Rb2NpCl4F2 in C2/m, monoclinic | r²SCAN+rVV10 shifted to the HSE06 gap | n at 589 nm along the indicatrix axis 48° from the crystallographic c axis: 1.61 | refractive index at 589 nm in a direction 38° from the a axis: 1.68 | refractive index for 589 nm light polarised parallel to the b-axis: 1.70